crystal & functional & remark & result \\
\hline
amorphous Al0.7Nb0.3O1.8 on GaN & r2SCAN with hybrid band edges & a learned potential made the glass & ΔEv (barrier for holes from the semiconductor into the insulator) 1.341 eV \\
largely disordered Al3Pt deposited on amorphous Al2O3, with 2 O/nm² at the interface & r2SCAN with HSE06 band edges & a learned potential made the glass; doubtful & p-type Schottky barrier 4.616 eV \\
crystalline W3ZrC4 deposited on amorphous HfO2, with 2 O/nm² at the interface & r2SCAN with HSE06 band edges & a learned potential made the glass; doubtful & p-type Schottky barrier 3.022 eV \\
crystalline NbRu deposited on amorphous HfO2 & r2SCAN with HSE06 band edges & a learned potential made the glass; doubtful & p-type Schottky barrier 3.92 eV \\
amorphous Al2Zr2O7 on 4H-SiC & r2SCAN with hybrid band edges & a learned potential made the glass & ΔEv (barrier for holes from the semiconductor into the insulator) 2.51 eV \\
crystalline Re3Tc deposited on amorphous Al2O3, with 2 O/nm² at the interface & r2SCAN with HSE06 band edges & a learned potential made the glass; doubtful & p-type Schottky barrier 3.934 eV \\
largely disordered LaSr deposited on amorphous Al2O3, with 7 O/nm² at the interface & r2SCAN with HSE06 band edges & a learned potential made the glass; doubtful & p-type Schottky barrier 5.251 eV \\
Cu3Mn deposited on amorphous HfO2 & r2SCAN with HSE06 band edges & a learned potential made the glass; doubtful & p-type Schottky barrier 3.972 eV \\
CdRu deposited on amorphous ZrO2 & r2SCAN with HSE06 band edges & a learned potential made the glass; doubtful & p-type Schottky barrier 4.027 eV \\
GaN with an amorphous Y0.8Zr0.2O1.6 overlayer & r2SCAN with hybrid band edges & a learned potential made the glass & ΔEv (barrier for holes from the semiconductor into the insulator) 1.33 eV \\
crystalline Ta deposited on amorphous Al2O3, with 2 O/nm² at the interface & r2SCAN with HSE06 band edges & a learned potential made the glass; doubtful & p-type Schottky barrier 4.174 eV \\
crystalline Hf3YC4 deposited on amorphous ZrO2, with 7 O/nm² at the interface & r2SCAN with HSE06 band edges & a learned potential made the glass; doubtful & p-type Schottky barrier 3.979 eV \\
In deposited on amorphous HfO2 & r2SCAN with HSE06 band edges & a learned potential made the glass; doubtful & p-type Schottky barrier 3.842 eV \\
crystalline Nb3ZrN4 on amorphous HfSiO4 with 2 O/nm² between them & r2SCAN with HSE06 band edges & a learned potential made the glass; doubtful & p-type Schottky barrier 3.961 eV \\
crystalline NbYC2 deposited on amorphous HfO2, with 2 O/nm² at the interface & r2SCAN with HSE06 band edges & a learned potential made the glass; doubtful & p-type Schottky barrier 4.517 eV \\
Mo3Sr deposited on amorphous HfO2 & r2SCAN with HSE06 band edges & a learned potential made the glass; doubtful & p-type Schottky barrier 4.628 eV \\